crystal & symmetry & method & net moment [μB/atom] \\
\hline
YbMg2 & P63/mmc & r²SCAN & 0.00 \\
CsFeCl4 & I41/a & r2SCAN+rVV10 & 0.00 \\
LiSr2AlGe2 & Pmmn & r²SCAN & 0.00 \\
LiTi2V2O6 & C2/m & HSE & 0.00 \\
Ge$_2$LaLi$_4$ & R$\bar{3}$m, #166 & r²SCAN & 0.00 \\
Cu$_4$Ga$_2$K & R$\bar{3}$m, #166 & r2SCAN+rVV10 & 0.00 \\
CsTe$_2$Tl & I$\bar{4}$m2, #119 & r2SCAN+rVV10 & 0.00 \\
Eu2SiN3H & Immm & HSE & 0.00 \\